Calculated properties

The (100) surface of HfNbPd (space group P4/nmm) (8.5 Å film) was studied in BEEF-vdW, where its work function equals 3.87 eV.
A neutral Br vacancy (site 2 of 2) in Br₃CsCu (space group I4/mmm, #139) (30-atom cell) was studied in r2SCAN meta-GGA, where its mean outward shift of the defect site's first shell of neighbours equals 0.185 Å and its largest shift of a host atom equals 0.345 Å.
Within BEEF-vdW, the (001) surface of scheelite-type O₄RbRe (13.0 Å film) is found to have an electron affinity of 3.41 eV.
The (10-10) surface of Ta4W5 (space group P-3m1) (15.7 Å film) was studied in r2SCAN+SOC, where its density of states within about 0.2 eV of the Fermi level equals 0.776 states/eV per atom.
Sb on the As site in As₂Ba₃Ca₃P₄ (space group P6̄2m, #189) (1 in 6) was studied in DFT (PBEsol), where its calculated gap between filled and empty levels equals 0.095 eV.
AuGa₄Pt₃Sr₂ (space group C222, #21) was studied in r2SCAN meta-GGA, where its lattice constant a equals 6.304 Å, its lattice constant b equals 6.369 Å and its lattice constant c equals 10.07 Å.
A neutral Pd vacancy (8-fold site) in Pd3Te4 (space group C2/m) (28-atom cell, Pd-rich) was studied in PET-OMat-S (machine-learned potential), where its defect formation energy equals 0.62 eV.
A neutral H interstitial in Sr2Ir3CuGa4 (space group P-4m2) (30-atom cell) was studied in r2SCAN+SOC, where its density of states within about 0.4 eV of the Fermi level equals 0.436 states/eV per atom.
Within DFT (PBEsol), AgNbSe₃ (space group Cmcm, #63) is found to have a lowest optical phonon at the zone centre (negative if imaginary) of 23.45 cm⁻¹.
Within r2SCAN+D3(BJ), the (110) surface of Li2CaBr4 (space group C2/m) (16.2 Å film) is found to have a surface energy of 0.34 J/m2.
CoMnO₄ (space group C2/m, #12) was studied in r2SCAN+D3(BJ), where its largest spin moment on one atom equals 2.678 μB.
Within r2SCAN+D3(BJ)-ATM, Y substituting for La (8-fold site) in La2SiO5 (space group P21/c) (1 in 8) (remark: doubtful: it includes the strain energy of another functional's geometry) is found to have a substitution energy of 0.16 eV.